First-principles data

[TASK] an O vacancy near the interface of SiO2 on Si3N4, 0.4 Å into the amorphous SiO2 from interface 1, at a site bonded to 2 Si (remark: one site in one model; one charge is only metastable; the same calculation in HSE06 missed its lab check): +1/0 CTL referenced to the VBM of amorphous Si3N4 = -0.89 eV